Q: What does PW91 give for the (001) surface of Mg2ZnO3 (space group Immm) (9.1 Å film)?
A: The surface energy per unit area is 2.2 J m⁻².

Q: What does MEAM (force field) give for a (101̄0)-oriented surface of Co-Ni compound CoNi (space group R3̄m) (3.5 Å film)?
A: The surface energy per unit area is 1.9 J m⁻².

Q: What does PET-OMat-S (machine-learned potential) give for the (110) surface of ThPdSn (space group F-43m) (9.5 Å film)?
A: The surface energy per unit area is 1.2 J m⁻².

Q: What does PET-OMat-S (machine-learned potential) give for Al₂As₂GaP (100) (space group Imm2) (7.9 Å film)?
A: The surface energy per unit area is 0.7 J m⁻².

Task: estimate the PET-MAD-S 1.6 (machine-learned potential) result for the (11-20) surface of RbScO2 (space group R-3m) (4.8 Å film).
Answer: surface energy per unit area 1.1 J m⁻²

Q: What does DFT-PBE give for a (100)-oriented surface of Ti₂PtPdSi₂ (titanium platinum palladium silicide) (space group Pmn2₁) (5.7 Å film)?
A: The surface energy per unit area is 2.2 J m⁻².

Task: estimate the r²SCAN+rVV10 result for the (111) surface of LaB6 (space group Pm-3m) (7.2 Å film) (remark: doubtful: it includes the strain energy of another functional's geometry).
Answer: surface energy per unit area 1.9 J m⁻²

Task: estimate the DFT (LDA) result for the (11-20) surface of EuGe2-type CaSi2 (space group P-3m1) (9.7 Å film) (remark: doubtful: it includes the strain energy of another functional's geometry).
Answer: surface energy per unit area 1.0 J m⁻²

Task: estimate the SevenNet-0 (machine-learned potential) result for α′-Ag₃In (111) (space group Pm3̄m) (9.8 Å film).
Answer: surface energy per unit area 0.6 J m⁻²

Q: What does DFT-PBEsol give for ordered Sc₀.₅Ga₀.₅N (112̄0) (space group P3m1) (10.2 Å film) (remark: doubtful: it includes the strain energy of another functional's geometry)?
A: The surface energy per unit area is 1.5 J m⁻².

Task: estimate the DFT-PBE result for eta-AuSn₄ (001) (space group Ccce) (9.8 Å film) (remark: doubtful: it includes the strain energy of another functional's geometry).
Answer: surface energy per unit area 0.4 J m⁻²

Task: estimate the DFT-PBEsol result for AlAs₂B (112̄0) (space group R3m) (9.2 Å film).
Answer: surface energy per unit area 0.6 J m⁻²

Task: estimate the DFT-PBEsol result for the (10-10) surface of HfZr2CN2 (space group P-3m1) (11.2 Å film).
Answer: surface energy per unit area 3.0 J m⁻²

Q: What does DFT (LDA) give for zinc blende iron mononitride (110) (8.9 Å film) (remark: doubtful)?
A: The surface energy per unit area is 2.0 J m⁻².

Q: What does PET-OMAD-S (machine-learned potential) give for ordered RuGe₀.₅Si₀.₅ (001) (space group P2₁) (9.5 Å film)?
A: The surface energy per unit area is 2.4 J m⁻².

Q: What does DFT (LDA) give for the (100) surface of GaAlN2 (space group Pmn21) (6.3 Å film) (remark: doubtful: it includes the strain energy of another functional's geometry)?
A: The surface energy per unit area is 2.2 J m⁻².